Q: What does LC-ωPBE-D3(BJ)/SMD//B3LYP-D4 give for NH3-assisted hydrolysis of the Si–F bond in Si(OSiH3)3–F (a cluster model of fluorinated SiO2) in aqueous solution (associative pathway, 3 additional explicit waters, etchant concentration 1 mol/L) (remark: this method missed its lab check)?
A: The Gibbs energy barrier at 25 °C (largest rise from the reactants or any minimum reached first) is 50.4 kJ/mol and the log10 of the Eyring rate per bond in s⁻¹ (25 °C, 1 mol/L of etchant) is 4.0.

Q: What does r2SCAN-D4/SMD//B3LYP-D4 give for In–O bond cleavage in In(OH)2(H2O)-OIn(OH)2(H2O) (In2O3 cluster model) by acetic acid in aqueous solution (explicit solvation by 3 further H2O, 1 mol dm⁻³ etchant, mechanism in which the metal first coordinates the new ligand) (remark: this method missed its lab check; the metal has fewer neighbors than in many solids, so may react far more easily than its film; the metal may hold too few waters; ωB97M-V's barriers on metals are below measured ones; forms with a further bridge, which can be much lower, were left out)?
A: The Gibbs energy barrier at 25 °C (largest rise from the reactants or any minimum reached first, even off the path) is 44.8 kJ/mol and the log10 of the Eyring rate per bond in s⁻¹ (25 °C, 1 mol/L of etchant) is 4.9.

Task: estimate the PBE0-D3(BJ)/SMD//B3LYP-D4 result for HF-mediated Si–N bond breaking with H3O⁺ participation in the Si(NHSiH3)2(OH)-NHSiH3 cluster model of SiN_x in aqueous media (associative reaction path, 1 M etchant as a preformed complex, 3 added explicit waters) (remark: this method missed its lab check; ωB97M-V's Si-N barriers are far below those from measured etch rates).
Answer: Gibbs energy barrier at 25 °C (largest rise from the reactants or any minimum reached first) 35.9 kJ/mol and log10 of the Eyring rate per bond in s⁻¹ (25 °C, 1 mol/L of preassociated etchant) 6.5

Q: What does ωB97M-V/SMD//B3LYP-D4 give for the reaction in water in which HOCl oxidizes the Si–H bond of Si(SiH3)3–H (a molecular model of silicon) (oxidation by a one-step mechanism, 1 mol dm⁻³ etchant, 3 explicit water molecules added) (remark: this method missed its lab check; B3LYP-D4 and ωB97M-V disagree, so the saddle may be misplaced)?
A: The Gibbs energy barrier at 25 °C (largest rise from the reactants or any minimum reached first) is 146.9 kJ/mol, the log10 of the Eyring rate per bond in s⁻¹ (25 °C, 1 mol/L of etchant) is -12.9 and the log10 of the second-order Eyring rate constant per bond in L mol⁻¹ s⁻¹ (25 °C, dilute limit) is -12.9.

Q: What does ωB97M-V/SMD//B3LYP-D4 give for the Si(OH)3-GeH3 + CH3C(O)OOH reaction in water (Si-Ge bond oxidation, cluster model of SiGe) (1 M etchant, +3 explicit H2O, multi-step oxidation) (remark: this method missed its lab check; ωB97M-V's barriers for Ge and SiGe are far above those from measured etch rates)?
A: The Gibbs energy barrier at 25 °C (largest rise from the reactants or any minimum reached first) is 81.2 kJ/mol, the log10 of the Eyring rate per bond in s⁻¹ (25 °C, 1 mol/L of etchant) is -1.4 and the log10 of the second-order Eyring rate constant per bond in L mol⁻¹ s⁻¹ (25 °C, dilute limit) is -1.4.

Q: What does PBE0-D3(BJ)/SMD//B3LYP-D4 give for the aqueous cleavage of the Si-N bond of Si(NH2)2-NH in the ring Si(NH2)2NH(SiH2NH)2 (a cluster model of silicon nitride) by water (3 further explicit waters, in pure water, associative path) (remark: this method missed its lab check; ωB97M-V's Si-N barriers are far below those from measured etch rates)?
A: The Gibbs energy barrier at 25 °C (largest rise from the reactants or any minimum reached first) is 73.3 kJ/mol and the log10 of the Eyring rate per bond in s⁻¹ (25 °C, in pure water) is -0.1.

Task: estimate the ωB97M-V/SMD//B3LYP-D4 result for neutral Si–O bond hydrolysis in Si(OH)3–OSiH3 (SiO2 cluster model) in water (associative pathway in pure water, 4 extra explicit H2O) (remark: this method missed its lab check).
Answer: Gibbs energy barrier at 25 °C (largest rise from the reactants or any minimum reached first) 85.3 kJ/mol and log10 of the Eyring rate per bond in s⁻¹ (25 °C, in pure water) -2.1

Task: estimate the ωB97M-V/SMD//B3LYP-D4 result for H3PO4-assisted aqueous Si–N bond hydrolysis at Si(OH)2-NH in the cyclic silicon nitride cluster model Si(OH)2NH(SiH2NH) (associative pathway, 3 additional explicit waters, etchant concentration 1 mol/L) (remark: this method missed its lab check; ωB97M-V's Si-N barriers are far below those from measured etch rates).
Answer: Gibbs energy barrier at 25 °C (largest rise from the reactants or any minimum reached first) 15.5 kJ/mol and log10 of the Eyring rate per bond in s⁻¹ (25 °C, 1 mol/L of etchant) 10.1